DFT results

The Ca–F complex (Ca_Hf–Fᵢ) in monoclinic hafnium oxide (space group P2₁/c) (charge -3, atom: O with 3 Hf at 1.98 to 2.87 Å, 1 Ca at 2.32 Å, 1 F at 2.37 Å and 1 O at 2.41 Å, 2.3 Å from the defect) was studied in r2SCAN meta-GGA, where its Bader charge of O (ground state) equals -1.27 e and its change in the Bader charge of O (from the perfect crystal) equals 0.02 e.

Within HSE06 on r2SCAN geometries, N on P's site at the P core of the 90° Shockley partial in InP (space group F-43m) (Burgers vector 1/6⟨112⟩, line along ⟨110⟩, glide plane (111), core structure: glide set, with the double-period reconstruction, one defect per 16.7 Å of line) (remark: the same calculation in r2SCAN missed its lab check in Si) is found to have a binding energy to the dislocation (positive if they attract, charge 0) of 0.72 eV.

Within HSE06 hybrid DFT, CH_Se in free-standing monolayer 1T-HfSe₂ (remark: such sites, shapes and spins missed their lab check) is found to have a net spin moment (charge +1) of 0.0 μB and a net spin moment (charge -1) of 0.0 μB.

Within r2SCAN meta-GGA, V_O containing one H in amorphous In_4Sn_1Zn_1O_x (charge: +1, H–Sn bond: 1.78 Å, H–In bond: 2.19 Å, nearest O to H: 2.47 Å) (remark: a learned potential made the glass; this method's wavenumbers just missed their lab check) is found to have a highest harmonic wavenumber of H of 1660 cm-1 and a Bader charge of H of -0.43 e.

A Ga atom (bonded to 4 O; 3.81 Å from the defect) at interstitial H (charge -1; as a hydroxyl; nearest metals Zn at 2.5 Å, Zn at 2.6 Å, In at 2.8 Å, Ga at 3.0 Å and In at 3.2 Å) in amorphous phase of In-Ga-Zn-O with 2:1:3 cation stoichiometry was studied in LAK on r2SCAN geometries (remark: such values missed their lab check; a learned potential made the glass; it may ionize in a larger cell; metals trap two of the electrons, and in HSE06 such forms are almost never as stable as charge +1; includes a lasting rearrangement of the glass), where its quadrupole coupling C_Q of ⁷¹Ga equals 16.2 MHz.

Within r2SCAN meta-GGA, a Ga atom (bonded to 4 O; 3.28 Å from the defect) at an O vacancy with one H 2.9 Å away (charge -1; as H on metal; the missing O was bonded to 1 Ga and 2 Zn; the metals nearest to the vacant site are Ga at 1.5 Å, Zn at 1.7 Å, Zn at 1.8 Å, Zn at 2.7 Å and Ga at 3.3 Å) in amorphous phase of In-Ga-Zn-O with 1:3:6 cation stoichiometry (remark: not checked against measurements; a learned potential made the glass; metals trap two of the electrons, and in HSE06 such forms are almost never as stable as charge +1; without the cell's charged background, about 0.2 eV higher per unit of positive charge; with the core hole its sign may differ) is found to have an initial-state Ga 1s binding-energy shift (relative to its element's mean in the defect-free film) of 0.08 eV and an initial-state Ga 1s binding-energy shift (relative to the same atom without the defect) of 0.10 eV.

Within RPBE//r2SCAN+rVV10, the etch step *WO + *Cl → WOCl(g) (the W is an adatom, and takes Cl from the terrace) on W(110) with 0.9×10¹⁴ Cl/cm² on its terrace (cell area 1.13 nm²) (remark: not checked against measurements) is found to have a reaction energy (to the adsorbed products, before desorption) of -0.70 eV.

Within r2SCAN meta-GGA, fluorine substituting for oxygen in amorphous indium gallium zinc oxide (In:Ga:Zn = 5:1:3) (O site with d(O–Zn) = 2.10 Å and d(O–In) = 2.10, 2.12, 2.33 Å in the defect-free cell) (remark: a learned potential made the glass; not checked against measurements; one site in one model) is found to have a Fermi level, counted upwards from the conduction band minimum, at which the ion takes two electrons and parts into a neutral O vacancy and a distant ion (charge +1) of 0.99 eV.

An In atom (bonded to 6 O; 3.50 Å from the defect) at interstitial H (charge -1; as H on metal; nearest metals In at 1.9 Å, In at 2.1 Å, Ga at 2.3 Å, Ga at 2.6 Å and In at 2.8 Å) in amorphous phase of In-Ga-Zn-O with 10:1:1 cation stoichiometry was studied in LAK on r2SCAN geometries (remark: such values missed their lab check, which had only other elements; a learned potential made the glass; usually not the lowest form at this charge), where its quadrupole coupling C_Q of ¹¹⁵In equals 109 MHz.

interstitial O near the interface of SiO2 on 4H-SiC(11-20) (1.1 Å into the 4H-SiC from interface 2, bonded to 2 Si at charge 0, bonded to 2 Si at charge -2) was studied in HSE06 hybrid DFT (remark: one site in one model; its rebonding leaves an atom further out short of a bond; its depth differs with its charge), where its net spin moment (charge state -1) equals 1 μB, its length of the O atom's shortest bond, to Si (charge state -1) equals 1.619 Å, its intrinsic atomic orbital (IAO) charge of the O atom (charge state -1) equals -0.91 e and its largest Hirshfeld spin of one atom, on C (charge state -1) equals 0.57 μB.

The band of the O-C stretch of CH3 bonded to O (2 modes per cell) at the reacting site after the step O-H* + Si(nPr)(OMe)3 → O-Si(nPr)(OMe)2* + MeOH on SiO₂(101) (α-cristobalite, 4.9 single silanols/nm²) (simulation cell of 1.6 nm²) was studied in rev-vdW-DF2 (remark: such values missed their lab check in r2SCAN+rVV10; the product may have lower forms), where its harmonic wavenumber (intensity-weighted mean) equals 1058 cm-1.

the reaction Ti(N(CH3)2)3(Cp)* → Ti(CH3NCH2)(N(CH3)2)2(Cp)* + H* on Si-terminated C54-TiSi2(111) precovered with 8.8 Si per nm² (1.82 nm² cell) was studied in rev-vdW-DF2 (remark: the barrier may be too high, as the path starts above the reactants' lowest state; the search may have missed a lower arrangement of the layer), where its C-H distance in the transition state (breaking bond) equals 1.66 Å, its magnitude of the transition state's imaginary frequency (rigid slab) equals 312 cm-1, its net Bader charge on the adsorbate in the transition state equals 0.01 e and its zero-point correction to the forward barrier equals -0.18 eV.

Within PBEsol on HSE06 geometries, Al on C's site next to Mg on C's site in C (space group Fd-3m) (charge 0, spin 1/2, about Cs symmetry, nucleus: Mg with 9 C at 1.82 to 2.09 Å and 1 Al at 2.16 Å, part of the defect, 3.59 Å from the atom with the most spin) (remark: the isotropic part lacks core polarization) is found to have an isotropic ²⁵Mg hyperfine coupling a of 0.86 MHz and an axial ²⁵Mg hyperfine coupling b (A∥ = a + 2b) of -0.85 MHz.

HCO on CO/Rh(211) at a precoverage of 9.4 CO/nm² (A = 1.07 nm²) was studied in rev-vdW-DF2 (remark: this method missed its lab check on clean surfaces), where its formation energy (against CH4(g), H2O(g) and H2(g)) equals 1.67 eV and its change in adsorption energy from the clean surface (positive if weaker) equals 0.67 eV.

4H-SiC:Pb (P63mc, [Pb] = 1.3×10²¹ cm⁻³, 2.78% of Si sites) (periodically repeated neutral dopants, h site coordinated by 4 C, r2SCAN lattice constants of the pristine host, site symmetry 3m, no SOC) was studied in r2SCAN meta-GGA (remark: not checked against measurements; another form is close in energy, and other methods may prefer it), where its calculated gap between the doped cell's filled and empty bands (at the sampled k-points) equals 2.530 eV.

An N atom (in NH; bonded to H, and to 3 Ir of the surface) of the adsorbed product of the step NH2* → NH* + H* (earlier: NH2 is adsorbed alone) on adsorbate-free Ir (111) facet (coverage 0.98 × 10¹⁴ cm⁻²) was studied in r2SCAN on r2SCAN+rVV10 geometries (remark: the product may have lower forms), where its Bader charge of N (ground state) equals -0.99 e, its Bader charge of N (with the core hole, counting its charge) equals -1.09 e and its adsorbate's gain of Bader electrons with the core hole (which overstates the charge transfer) equals 0.92.